Calculated properties

compound  symmetry  system  theory  molecular CH4 adsorption energy (DFT, r2SCAN) [eV]
Ga13In2Ni12Ti(1 1 1) surface  F-43m, No. 216  -  r²SCAN  -0.16
Ta7Fe6  R-3m  (0001) surface  r²SCAN  -0.17
perovskite TiYO3(0 1 0) surface  Pnma, No. 62  -  r²SCAN  -0.18
W2HfO6(0 1 1) surface  Pnma, No. 62  -  r²SCAN  -0.31
Sr2Ge(1 1 0) surface  Fm-3m, No. 225  -  r²SCAN  -0.15
Y2Th3Sn3  P63/mcm  (10-10) surface  r²SCAN  -0.10
RuZrRhScTe2(1 0 -1) surface  P21/m, No. 11  -  r²SCAN  -0.31
Ra8SnO6  I4/mmm  (001) surface  r²SCAN  -0.10
Ga2NiSc(1 1 2) surface  Cmcm, No. 63  -  r²SCAN  -0.16
VIrSr2O6(0 0 1) surface  I4/m, No. 87  -  r²SCAN  -0.28
Cu11IrNi14Co18(0001) surface  R-3m, No. 166  -  r²SCAN  -0.09
AlNb3Zr2GeSi2(1 0 1) surface  Pnma, No. 62  -  r²SCAN  -0.32
Al8ZnPt5Ni5Hf(1 2 0) surface  I-4, No. 82  -  r²SCAN  -0.36
Zn2NF  Pna21  (010) surface  r²SCAN  -0.16
Ga2PdEr(0 1 0) surface  Cmcm, No. 63  -  r²SCAN  -0.30
Cu2Pt19Ir3Si12(1 1 3) surface  P-42m, No. 111  -  r²SCAN  -0.14
Pr3Cu3Sb4  I-43d  (110) surface  r²SCAN  -0.28
TiTa6V12WS38  P1  (011) surface  r²SCAN  -0.21
MgCaSi2N4(0 1 0) surface  Pc, No. 7  -  r²SCAN  -0.17
Nb3Hf2Ge4(1 0 1) surface  Pnma, No. 62  -  r²SCAN  -0.29
NiYGe(0 1 1) surface  Imm2, No. 44  -  r²SCAN  -0.17
TiCa6O8(2 1 1) surface  Fm-3m, No. 225  -  r²SCAN  -0.27
Nd4O5Se(01-12) surface  P-3m1, No. 164  -  r²SCAN  -0.20
NiLa2C(0 1 0) surface  Cmcm, No. 63  -  r²SCAN  -0.13
Cu3RhH(0001) surface  P3m1, No. 156  -  r²SCAN  -0.19